First-principles data

## amorphous In-Ga-Zn oxide (In:Ga:Zn = 4:1:1), O atom (bonded to 4 In at 2.15 to 2.18 Å), defect-free, quenched sample 6
HSE06 on r2SCAN geometries results
remark: such values missed their lab check; a learned potential made the glass
quadrupole coupling C_Q of ¹⁷O: 2.46 MHz

## grain boundary diffusion of Zr in bcc Mo along the Σ5(310)[001] symmetric tilt boundary
DFT (PBEsol) results
remark: the same calculation in r2SCAN missed its lab check
activation energy including any defect formation (along [1-30]): 3.72 eV

## Pt2Si in I4/mmm, free-standing 1.22 nm thick (112) film, 6 atomic layers, 300 K, current along [11-1]
DFT (r2SCAN) results
remark: not checked against measurements
ballistic conductance per width: 8.21 G₀/nm
ballistic conductance per cross-sectional area: 0.520 ×10¹⁵ S/m²
ratio to the bulk's ballistic conductance per area: 0.647
ratio to the bulk's conductivity (at the same constant relaxation time): 0.524

## amorphous In-Zn-O with In:Zn = 1:1, O atom (bonded to 3 In and 1 Zn; 3.25 Å from the defect) at interstitial H (charge -1; as a hydroxyl; nearest metals In at 2.6 Å, Zn at 2.6 Å, In at 2.6 Å, In at 2.9 Å and Zn at 2.9 Å)
DFT (r2SCAN) results
remark: such values missed their lab check; a learned potential made the glass; metals trap two of the electrons, and in HSE06 such forms are almost never as stable as charge +1; includes a lasting rearrangement of the glass
quadrupole coupling C_Q of ¹⁷O: 3.24 MHz
field-gradient asymmetry η: 0.09

## amorphous mixed oxide of indium, gallium and zinc in the atomic proportions 5:1:3, O atom (bonded to 2 In and 1 Zn; 2.89 Å from the defect) at an O vacancy holding one H (charge +1; as H on metal; the missing O was bonded to 3 In and 1 Zn; nearest metals Zn at 1.9 Å, In at 2.1 Å, In at 2.2 Å, In at 2.8 Å and Zn at 3.0 Å)
LAK on r2SCAN geometries results
remark: such values missed their lab check; a learned potential made the glass
quadrupole coupling C_Q of ¹⁷O: 4.58 MHz

## hydroxylated α-Al2O3(0001) (15.3 bridging OH/nm²), O atom (bonded to C and Nb; accepting 2 H bonds from O; one of 5 alike) of intact adsorbed Nb(OEt)5, θ = 0.73 nm⁻²
HSE06 ΔSCF on r2SCAN+rVV10 geometries results
remark: not checked against measurements
core-level O 1s binding-energy shift (relative to O bonded to C and Nb in gaseous Nb(OEt)5): -0.86 eV

## rock-salt MgO with 4 Ga for Mg and 2 Mg vacancies per 16 formula units, most stable ordering identified (C2/m), optimized at zero stress
r2SCAN+rVV10 results
remark: not checked against measurements
share of O in the valence band edge: 0.95

## gaseous PO2F, name: fluorodioxophosphorus
binary-encounter-Bethe (BEB) theory on G0W0 levels//ωB97X-D3(BJ) results
remark: not checked against measurements
total electron-impact ionization cross section at 200 eV: 5.60 Å²
total electron-impact ionization cross section at 500 eV: 3.58 Å²
total electron-impact ionization cross section at 1000 eV: 2.25 Å²

## amorphous Ga-Zn-O with Ga:Zn = 1:5, O atom (neighbours Ga at 1.81 Å (which has 4 O), Zn at 1.90 Å (4 O), Zn at 1.92 Å (4 O)), undefected host, quenched structure no. 6, broadening width 1 eV, energies corrected to reproduce the experimental peak in ZnO
LAK with a full core hole on r2SCAN geometries results
remark: not checked against measurements; a learned potential made the glass
peak cross-section of the O K-edge absorption (1st of 3 peaks): 1.03 Mb
peak cross-section of the O K-edge absorption (2nd of 3 peaks): 1.03 Mb
peak cross-section of the O K-edge absorption (3rd of 3 peaks): 0.42 Mb

## O_i at the a-SiO2/a-InGaZnO4 interface (model no. 2), distance to interface 2 = 5.2 Å, in a-InGaZnO4, CN(O) = 1 at q = +2, CN(Si) = 1 and CN(Zn) = 2 at q = -2, E_F - E_VBM(a-InGaZnO4) = 0, μ referenced to O2 molecules
HISS results
remark: one site in one model; the defect moves or rebonds away from this site; not checked against measurements
formation energy (charge 0): 1.22 eV

## silanol-terminated SiO2(101) in the α-cristobalite structure, α_OH = 4.9 OH/nm² (single silanols only), reaction O-SiHCl2* + O3 → O-SiCl2(OOOH)* (oxidant's insertion; following O-H* + SiHCl3 → O-SiHCl2* + HCl; the grafted Si is bonded to one O of the surface), surface cell area 1.63 nm²
RPBE//r2SCAN+rVV10 results
remark: not checked against measurements
adsorption energy before reaction (negative if bound): 0.15 eV
reaction energy (from the separated reactants to the product): -2.72 eV
reaction energy (from the separated reactants to the product, at the best site found): -2.84 eV

## a shorted capacitor of polar (Pca21) HfO2 (001) between Si-ended WSi2(001) electrodes, 8 cation planes thick, tetragonal WSi2 strained to fit the film, abrupt single-domain model, polarization counted from cubic fluorite
TASK on r2SCAN+rVV10 geometries results
remark: the same calculation in r2SCAN+rVV10 missed its lab check; includes any change in the interface's bonding
change in the electron barrier on polarization switching (pointing away from the electrode minus toward it): -1.07 eV

## silicon in Fd-3m, cubic, substitutional Ta on the Si site at the 90° Shockley partial dislocation, Burgers vector 1/6⟨112⟩, line along ⟨110⟩, glide plane (111), core structure: glide set, with the double-period reconstruction, one defect per 15.4 Å of line
HSE06 on r2SCAN geometries results
remark: the same calculation in r2SCAN missed its lab check
binding energy to the dislocation (positive if they attract, charge 0): 1.39 eV
binding energy to the dislocation (positive if they attract, charge +1): 1.37 eV
binding energy to the dislocation (positive if they attract, charge -1): 1.42 eV

## InGaZnO4 in P2/m, Rh on Ga's site, Ga and Zn ordered in rows, charge -1, spin 1/2, about Cs symmetry, nucleus: In with 6 O at 2.15 to 2.23 Å, 3.63 Å from the atom with the most spin, mean of 2 alike
r2SCAN on HSE06 geometries results
remark: the isotropic part lacks core polarization
isotropic ¹¹⁵In hyperfine coupling a: -10.1 MHz
axial ¹¹⁵In hyperfine coupling b (A∥ = a + 2b): 0.30 MHz

## bare α-MoO3(010), ligand transfer O* + SOF2 → O-SOF* + F*, which hands F to a top Mo atom (originally bonded to 6 O), 1.29 nm² cell
HSE06-D3(BJ)//r2SCAN+rVV10 results
remark: not checked against measurements; the slab may be too thin
adsorption energy before reaction (negative if bound): -0.20 eV
reaction energy (from the separated reactants to the product): 0.60 eV

## amorphous In-Ga oxide (In:Ga = 1:5), O atom (bonded to 3 Ga; 2.77 Å from the defect) at an O vacancy (charge 0; the missing O was bonded to 3 Ga; nearest metals Ga at 1.4 Å, Ga at 1.7 Å, Ga at 2.1 Å, Ga at 3.1 Å and Ga at 3.6 Å)
HSE06 on r2SCAN geometries results
remark: such values missed their lab check; a learned potential made the glass; the sign means little, as η is near 1
quadrupole coupling C_Q of ¹⁷O: -2.82 MHz

## 2H-aluminum nitride, nearest-neighbor Sc_Al–Ti_Al pair, net charge +1 e
DFT (r2SCAN) results
Bader charge of N (one atom 3.4 Å from the defect's centre): -2.25 e
Bader charge of Al (one atom 3.5 Å from the defect's centre): 2.40 e
Bader charge of Al (one atom 3.8 Å from the defect's centre): 2.40 e
Bader charge of Al (one atom 4.1 Å from the defect's centre): 2.40 e
Bader charge of N (one atom 4.3 Å from the defect's centre): -2.39 e
Bader charge of Al (mean over 2 atoms 4.4 Å from the defect's centre): 2.40 e

## hydroxylated (0001) surface of hexagonal La2O3 with 10.0 OH groups per square nanometer, band of the bend of OH bonded to three La (the 3rd highest in wavenumber of 4 such; 2 modes per cell) at the reacting site before the step O-H* + HfCl4 → O-HfCl3* + HCl, 1.2 nm² supercell
r2SCAN+rVV10 results
remark: such values missed their lab check in r2SCAN+rVV10; one of several forms of this termination
harmonic wavenumber of the band's lowest mode: 550 cm-1
harmonic wavenumber of the band's highest mode: 582 cm-1

## NbN in Fm-3m, in compression along [100], other stresses relaxed
RPBE results
remark: in r2SCAN the structure is unstable, or nearly so, even before it's strained
true compressive stress (at 12% compressive strain): 131.3 GPa
true compressive stress (at 14% compressive strain): 169.7 GPa
true compressive stress (at 16% compressive strain): 212.2 GPa
true compressive stress (at 18% compressive strain): 257.4 GPa
true compressive stress (at 20% compressive strain): 313.4 GPa
true compressive stress (at 22% compressive strain): 365.0 GPa

## hydrogen interstitial defect in a-Sn-Zn-O, Sn/Zn = 1/1, averaged over samples, Fermi level at E_C, chemical potential from ½H2
HISS results
remark: a learned potential made the glass; the activation energy is too high, to judge by measurements on In-Ga-Zn oxides
lowest formation energy plus long-range migration barrier (charge +1): 0.44 eV

## gaseous Rh(acac)(cod), name: (acetylacetonato)(1,5-cyclooctadiene)rhodium
G0W0@ωB97X-D3(BJ)//ωB97X-D3(BJ) results
remark: not checked against measurements
binding energy of occupied level 13 (counted from the highest, with levels of like energy grouped): 12.4 eV
binding energy of occupied level 14 (counted from the highest, with levels of like energy grouped): 12.7 eV
binding energy of occupied level 15 (counted from the highest, with levels of like energy grouped): 12.8 eV
binding energy of occupied level 16 (counted from the highest, with levels of like energy grouped): 13.5 eV
binding energy of occupied level 17 (counted from the highest, with levels of like energy grouped): 13.5 eV
binding energy of occupied level 18 (counted from the highest, with levels of like energy grouped): 14.1 eV

## monoclinic ZrO2 in P21/c, Mg on Zr's site next to Y on Zr's site, charge 0, spin 1/2, about C1 symmetry, nucleus: O with 3 Zr at 2.06 to 2.16 Å, 3.33 Å from the atom with the most spin
DD-PBE0 on HSE06 geometries results
isotropic ¹⁷O hyperfine coupling a: -12.6 MHz
axial ¹⁷O hyperfine coupling b (A∥ = a + 2b): -11.7 MHz
quadrupole coupling eQVzz/h of ¹⁷O: 0.70 MHz
net spin on the atom (in its Voronoi cell): 0.068 electrons

## Rh_4 on clean monoclinic WO3(001), minimum-energy configuration found, non-reacted with the surface
r2SCAN+rVV10 results
remark: this method missed its lab check
binding energy per atom against isolated adatoms (positive if bound): 0.18 eV
energy per atom relative to the bulk metal: 2.12 eV
binding energy per atom against free atoms (positive if bound): 3.66 eV
energy to split into adsorbed clusters of 2 and 2 atoms: 1.38 eV

## gas-phase protolysis MoHCp2I + HI → MoCp2I2 + H2
PW6B95-D3(BJ)//ωB97X-D3(BJ) results
remark: the same calculation in ωB97M-V missed its lab check on transition metals' reaction enthalpies
reaction enthalpy at 298 K: -66.6 kJ/mol